Calculated properties

Formula	Symmetry	Case	Theory	Remark	Result
polar orthorhombic ZrO2	-	Re_Zr defect, 1/8 substitution	vdW-DF-cx	doubtful: differences from other cells or methods may come from unequal k-meshes, smearings or other settings	largest spin moment on one atom 2.140 μB
TaCo4Al5	P4/mmm	-	WC	-	density of states within about 0.2 eV of the Fermi level 0.496 states/eV per atom
FrLiMgTe2 (100)	I-4m2	13.9 Å thick film	BEEF-vdW	-	ionization potential 4.9 eV
Ir2W2PO9	Pm	intermediate pair configuration	HSE06	-	density of states within about 0.4 eV of the Fermi level 0.206 states/eV per atom